DFT results

MACE-MPA-0 (machine-learned potential) gives WZr2N3 (space group Immm) a volume of 12 Å³/atom.
DFT (r2SCAN) gives ZnMgSeTe (space group R3m) a volume of 28 Å³/atom.